Calculated properties

According to ωB97X-D3(BJ), gaseous CH3N(CH3)SiH2SiH3 has a dipole moment of 1.26 D.
According to ωB97M-V without VV10//ωB97X-D3(BJ), gaseous MoMe(CO)2 (name: dicarbonyl(methyl)molybdenum) has a dipole moment of 5.06 D.
At the ωB97M-V without VV10//ωB97X-D3(BJ) level, gaseous SiS2 (name: silicon disulfide) shows a dipole moment of 0.00 D.
According to PBE0-D3(BJ), gaseous [Hf(OiPr)4]2 has a dipole moment of 0.52 D, an E_HOMO of -7.18 eV, a computed frontier orbital energy gap of 6.93 eV, a zero-point vibrational energy of 2062.9 kJ/mol, a standard molar entropy at 298 K of 1160 J/(mol K) and a harmonic vibrational frequency of the most intense IR band of 1240 cm-1.